Calculated properties

rev-vdW-DF2//r2SCAN+rVV10 run on α-cristobalite SiO₂(101) surface with a coverage of 4.9 F/nm², etch step (*O)3SiF + HCl(g) → (*O)2SiClF + *OH (HCl breaking the Si-O back bond), 1.63 nm² surface cell (remark: not checked against measurements) finished: binding energy of the reactant to the surface (negative if bound) = -0.18 eV, E_rxn (product minus isolated reactants) = 0.81 eV, reaction energy at the most favourable site found (product relative to separated reactants) = 0.15 eV
r2SCAN + Boltzmann transport with a constant mean free path run on hexagonal NiPW in No. 189, geometry optimized at the r²SCAN level (remark: this method missed its lab check) finished: ordinary low-field Hall coefficient R_H for B ∥ a at 295 K (negative for electrons) = -4.77 ×10⁻¹⁰ m³/C, low-field ordinary Hall coeff. (295 K, B ∥ c, n-type negative) = -4.93 ×10⁻¹⁰ m³/C, direction-averaged initial slope dρ_H/dB of the ordinary Hall resistivity at 295 K (negative if electron-like) = -4.82 ×10⁻¹⁰ m³/C
r2SCAN+rVV10 run on ZrO₂ (polar orthorhombic Pca2₁) doped with Y on 6.25% of the cation sublattice and charge-balanced by vacancies on 1.56% of O sites, coherently strained (111) film, -2% biaxial, disorder represented by one Zr₃₀Y₂O₆₃ quasirandom cell, single ferroelectric domain, 1-axis long, 3-axis parallel to the fluorite-referenced polarization finished: e33 (clamped-ion) = 0.62 C/m², e33 − e33^(0), with e33^(0) the clamped-ion term = -2.67 C/m², clamped-ion elastic stiffness C33 = 438 GPa
r²SCAN run on bcc Mo Σ9(114)[11̄0] symmetric tilt grain boundary containing interstitial N, GB coverage: 1 N/(0.21 nm²), loading: tension along the GB normal, T: 0 K, lateral lattice: fixed, bicrystal: 36 sites, min. width: 4.5 Å, GB spacing: 14 Å (remark: not checked against measurements) finished: theoretical tensile strength change compared with the solute-free boundary = 15.6 %
rev-vdW-DF2//r2SCAN+rVV10 run on amorphous InGaZnO4 with 6.9 OH per nm², reaction O-H* + Si2Cl6 → O-Si(SiCl3)Cl2* + HCl (first ligand exchange; SiCl3 = trichlorosilyl), 1.16 nm² cell (remark: not checked against measurements; one patch of a glass that a learned potential made) finished: reaction energy from separated reactants to separated products = -0.75 eV, reaction energy from separated reactants to separated products, best site found = -0.89 eV, E_rxn with the gaseous product still adsorbed, relative to the separated reactants = -1.13 eV, energy needed to release the adsorbed product into the gas phase = 0.38 eV
r²SCAN run on interstitial hydrogen in amorphous gallium zinc oxide (Ga:Zn = 1:5), number of atoms: 150, sample index: 5 (remark: a learned potential made the glass; the activation energy is too high, to judge by measurements) finished: E_m (long-range, from the deepest site), q = +1 = 1.26 eV
rev-vdW-DF2 run on CoH(tmeda)Cl adsorbed on Co(0001), tmeda: tetramethylethylenediamine (remark: some starts fell apart, so it may be short-lived) finished: Co–Cl bond length in the adsorbate = 2.49 Å, Co–H bond length in the adsorbate = 1.78 Å
r2SCAN on r2SCAN+rVV10 geometries run on (2×2)-O/Ru(0001) (0.25 ML, hcp hollow), reacted WOCl4 (split into Cl3OW (on O and Ru) and Cl (on Ru)), surface concentration Γ = 0.99 nm⁻² (remark: other products may be lower) finished: work function after adsorption = 5.72 eV